Simulation summary

| Crystal | Space group | Case | Theory | Remark | Mean separation of the defect's carbon atom from 2 neighbouring oxygen atoms [angstrom] |
|---|---|---|---|---|---|
| HfZrO$_4$ | Pc, #7 | substitutional Sr on the Hf site paired with substitutional C on the O site (Sr$_{\mathrm{Hf}}$–C$_{\mathrm{O}}$), polar orthorhombic phase, alternating Hf and Zr (001) planes, 0 charge state, 3-fold coordinated O site, C1 symmetry | RPBE at r²SCAN's lattice | the structure may be metastable in r2SCAN | 1.508 |